second intermediate in the aqueous cleavage of the Si-H bond of SiH2(SiH3)-H (a cluster model of silicon) by OH⁻, 3 further explicit waters, etchant at 1 mol/L, associative path; at this point: with the bond broken and a new group on the center by B3LYP-D4/C-PCM => d(Si–H) for the bond to the leaving group 3.407 Å, length of the new Si-O bond 1.654 Å, angle θ between the newly formed bond and the bond to the leaving group (LG) 38 °
first transition state in the aqueous oxidation of the Si-H bond of Si(OH)3-H by H2O2, 3 further explicit waters, etchant at 1 mol/L, multistep oxidation; at this point: Si-O forms and H transfer by B3LYP-D4/C-PCM => d(Si–H) for the bond to the leaving group 1.486 Å, imag. freq. (abs. value) 467 1/cm, length of the partially formed Si-O bond 1.940 Å, angle between the forming bond and the leaving-group bond 78 °